DFT results

Calculations on monoclinic CaThAsI3(102) surface (P2_1/m) with r2SCAN+rVV10 (remark: perhaps lowered by a distortion) yield a surface energy σ of 0.20 J m⁻².

Calculations on the (010) surface of Ba2PdAu (Pmn21) with DFT-r2SCAN yield a surface energy σ of 0.58 J m⁻².

With r2SCAN+U, we obtain for Ag2CrO4 (Pnma) a heat of formation of -1.11 eV/atom. When Ag2CrO4 (Pnma) is measured, the formation enthalpy is -712.1 kJ/mol (298 K).

Calculations on Heusler YCu<sub>2</sub>In(110) surface (Fm-3m, No. 225) with DFT-PBE yield a surface energy σ of 1.19 J m⁻².

With VASP (PBEsol with hybrid band edges), we obtain for GeO<sub>2</sub> grown in a hydrogen ambient (10^−0.5 bar, 1100 °C, anion share 0.9) with Al at a doping level of 10^18.3 cm⁻³ and given a post-growth anneal at 1100 °C (remark: hydrogen from H2 or its compound with the anion, whichever gives it the lower chemical potential) a thermal ionisation energy of the acceptor of 0.313 eV.

Calculations on fcc Sr(110) surface with DFT-r2SCAN yield a workfunction of 2.59 eV. In the lab, Sr (fcc, Fm-3m) shows a work function of 2.6 eV.

Calculations on Ag(100)|MgO|MnO at +1.5% strain with VASP (PBE+U) yield a work function Φ of 2.89 eV, an ordering energy E<sub>ord</sub> of 41.3 meV, an in-plane stress of the film of -1.11 N/m and a work of separation of 0.410 J m⁻².

Calculations on H at an interstitial site (H<sub>i</sub>) in Tl<sub>2</sub>AgI<sub>3</sub> (R-3, No. 148) with r2SCAN+rVV10, against HSE06's band edges yield an energy separation between the deepest defect level and the nearest band edge of 1.49 eV, a donor transition level below the conduction band minimum of 1.49 eV and an acceptor level of interstitial hydrogen above the valence-band maximum of 1.59 eV.

With r2SCAN+rVV10, we obtain for Lu3Y3Th2Rh8 (Pm-3m) a heat of formation of -0.88 eV/atom.

With our DFT code (PBE), we obtain for Os/Ir/Ru(0001), 190 °C, 10000 Pa a lowest ΔE for place exchange with the second layer of -0.81 eV, a barrier for the reaction of atomic oxygen with atomic hydrogen of 1.64 eV, an energy barrier for the OH + H reaction of 0.74 eV and a decimal logarithm of the time required for cleaning, in s of 4.41.

Calculations on Ta<sub>2</sub>Pt<sub>3</sub>Se<sub>8</sub> (Pbam, No. 55) with DFT-r2SCAN yield a volumetric mass density of 8.64 g/cm³, a decomposition energy (negative if stable) of -52 meV atom⁻¹ and an E<sub>coh</sub> of 4.81 eV/atom.

Calculations on K2CaF4 (Pbam) with r2SCAN+rVV10 yield a volume per atom of 17.2 Å3/atom.